DFT results

Calculations on an Ag dopant on a Hf site in monoclinic hafnia (defect charge of -1) with r2SCAN (remark: such values missed their lab check, which had only other elements) yield a Hf 4f initial-state CLS (binding-energy scale, perfect-crystal reference) of one atom at a distance of 3.0 Å from the defect centre of -0.05 eV, a Hf 4f initial-state CLS (binding-energy scale, perfect-crystal reference) of one atom at a distance of 3.3 Å from the defect centre of -0.08 eV, a Hf 4f initial-state CLS (binding-energy scale, perfect-crystal reference) of one atom at a distance of 3.5 Å from the defect centre of -0.40 eV, an initial-state ΔE_B(Hf 4f) w.r.t. perfect crystal (avg. of 2 atoms at r = 3.6 Å from defect center, lower-valued of 2 site types at this r) of -0.29 eV, an initial-state ΔE_B(Hf 4f) w.r.t. perfect crystal (one atom at r = 3.6 Å from defect center, higher-valued of 2 site types at this r) of -0.17 eV and a Hf 4f initial-state CLS (binding-energy scale, perfect-crystal reference) of one atom at a distance of 3.9 Å from the defect centre of -0.54 eV.
With r2SCAN, we obtain for a vacancy of Hf in HfZrO4 (Pc) (polar orthorhombic phase, Hf and Zr in alternate (001) planes, charge -2) (remark: such values missed their lab check, which had only other elements; the frozen core may make Hf's shifts 10 to 20% too large) an initial-state Hf 4f BE shift vs. the perfect crystal (avg. of 2 atoms, 3.5 Å from defect center) of -0.56 eV and a Hf 4f initial-state CLS (binding-energy scale, perfect-crystal reference) of one atom at a distance of 3.9 Å from the defect centre of -0.15 eV.